When RbKIBr [R3m] is calculated with DFT-PBE, the net magnetic moment μ is 0.00 μB/atom.